DFT results

AlIn2N2As (space group Imm2), Hg_In center, 1 out of 10; MS-PBEl; N(E) within ~0.4 eV of EF: 0.091 states/eV per atom
Ru5PdGa6 (space group C2/m), Pb substituting for Ga (next to 6 Ga, 1 Pd and 7 Ru), 1 in 12; PBEsol; N(E) within ~0.4 eV of EF: 0.565 states/eV per atom